Formula & Space group & Theory & Result \\
\hline
orthorhombic KGe3As3 & Pnma & r2SCAN+rVV10 & ρ 4.51 g cm⁻³; E_compound − E_competing phases 13 meV atom⁻¹; cohesive energy 3.43 eV/atom \\
monoclinic RhBi4Ge5O18 & Pm & DFT-r2SCAN & ρ 6.35 g cm⁻³; cohesive energy 4.49 eV/atom \\
trigonal IrPrI & P-3m1 & r2SCAN+rVV10 & ρ 8.17 g cm⁻³; E_compound − E_competing phases -24 meV atom⁻¹; total DOS at the Fermi energy 0.30 per eV per atom \\
trigonal Ga3ZnY2 & P3m1 & DFT-r2SCAN & ρ 6.21 g cm⁻³; E_compound − E_competing phases 35 meV atom⁻¹; cohesive energy 3.73 eV/atom; total DOS at the Fermi energy 0.47 per eV per atom \\
monoclinic Al9Rh2 & P2_1/c & DFT-r2SCAN & ρ 4.25 g cm⁻³; E_compound − E_competing phases -5 meV atom⁻¹; cohesive energy 4.45 eV/atom; total DOS at the Fermi energy 0.20 per eV per atom \\
triclinic Ni5Se4O12Br2 & P-1 & r2SCAN+U & ρ 4.72 g cm⁻³; E_compound − E_competing phases 0 meV atom⁻¹ \\
In24CrSi23O72 & C2 & DFT-r2SCAN & ρ 4.76 g cm⁻³; E_compound − E_competing phases 86 meV atom⁻¹; cohesive energy 5.46 eV/atom \\
rhombohedral Au17La2 & R-3m & DFT-r2SCAN & ρ 15.98 g cm⁻³; E_compound − E_competing phases 26 meV atom⁻¹; cohesive energy 3.78 eV/atom; total DOS at the Fermi energy 0.40 per eV per atom \\